Task: estimate the r2SCAN-D4//ωB97X-D3(BJ) result for the gas-phase dissociative electron attachment e⁻ + TiF4(PH3) → TiF3(PH3) + F⁻ (remark: not checked against measurements).
Answer: 0 K thermochemical limit for the reaction 2.54 eV

Task: estimate the r2SCAN-D4//ωB97X-D3(BJ) result for the gas-phase ion-pair dissociation e⁻ + RhF(CO)3 → Rh(CO)3⁺ + F⁻ + e⁻ (remark: not checked against measurements).
Answer: 0 K thermochemical limit for the reaction 8.75 eV

Task: estimate the r2SCAN-D4//ωB97X-D3(BJ) result for the gas-phase ion-pair formation e⁻ + AlH(iBu) → AlH⁻ + iBu⁺ (rearranged) + e⁻ (remark: not checked against measurements).
Answer: 0 K thermochemical limit for the reaction 7.97 eV

Q: What does B2GP-PLYP-D3(BJ)//ωB97X-D3(BJ) give for the gas-phase dissociative electron attachment e⁻ + n-C5H12 → nPr⁻ + C2H5 (parent molecule: pentane) (remark: not checked against measurements)?
A: The 0 K thermochemical limit for the reaction is 3.74 eV.